Compound; Case; Functional; Remark; Oxygen-17 quadrupolar coupling C_Q [MHz]; EFG tensor asymmetry
amorphous form of InGaZnO4; "O atom (bonded to 1 In and 2 Ga; to 2 In and 2 Ga without the defect; 3.06 Å from the defect) at interstitial H (charge -1; as H on metal; nearest metals Zn at 1.6 Å, Zn at 1.7 Å, In at 3.2 Å, In at 3.2 Å and Ga at 3.3 Å)"; DFT (r2SCAN); "such values missed their lab check; a learned potential made the glass; usually not the lowest form at this charge"; 3.47; 0.73